PET-OMat-S (machine-learned potential) run on CMoN₄Nb₄ (space group No. 160) finished: elastic tensor component C44 = 133.5 GPa, ν (Hill average) = 0.344, v_L (polycrystal) = 6.535 km/s, transverse sound velocity v_t of the polycrystalline aggregate = 3.184 km/s, θ_D^el = 478.4 K
SevenNet-0+D3(BJ) (machine-learned potential) run on InLiO₂ (space group No. 92) finished: elastic tensor component C44 = 24.24 GPa, ν (Hill average) = 0.354, v_L (polycrystal) = 4.518 km/s, transverse sound velocity v_t of the polycrystalline aggregate = 2.147 km/s, θ_D^el = 301.6 K
SevenNet-l3i5 (machine-learned potential) run on Bi₂MnNi (space group No. 164) finished: elastic tensor component C44 = 39.17 GPa, ν (Hill average) = 0.339, v_L (polycrystal) = 3.312 km/s, transverse sound velocity v_t of the polycrystalline aggregate = 1.636 km/s, θ_D^el = 196.2 K
GFN1-xTB (tight binding) run on Bi₆SeTe₅ (space group No. 156) finished: elastic tensor component C44 = 50.83 GPa
SevenNet-0 (machine-learned potential) run on NbO₆Zr₂ (space group No. 139) finished: elastic tensor component C44 = 53.59 GPa
PET-OMat-S (machine-learned potential) run on AlN₃Y₂ (space group No. 164), under an applied pressure of 10 GPa finished: elastic tensor component C44 = 119.5 GPa
SevenNet-l3i5 (machine-learned potential) run on MnMg4S5 (space group P3m1) finished: elastic tensor component C44 = 16.38 GPa, ν (Hill average) = 0.356, v_L (polycrystal) = 5.974 km/s, transverse sound velocity v_t of the polycrystalline aggregate = 2.826 km/s, θ_D^el = 333.8 K
GFN1-xTB (tight binding) run on GeSi (space group No. 156) finished: elastic tensor component C44 = 31.60 GPa
SevenNet-0+D3(BJ) (machine-learned potential) run on CrMoS₄ (space group No. 187) finished: elastic tensor component C44 = 17.31 GPa
PET-OMat-S (machine-learned potential) run on O₆TeW (space group No. 123) finished: elastic tensor component C44 = 76.54 GPa
MACE-MPA-0+D3(BJ) (machine-learned potential) run on N₃Sc₂Y (space group No. 164) finished: elastic tensor component C44 = 156.2 GPa
EAM (force field) run on Ni₉PdPt₂ (space group No. 123) finished: elastic tensor component C44 = 100.6 GPa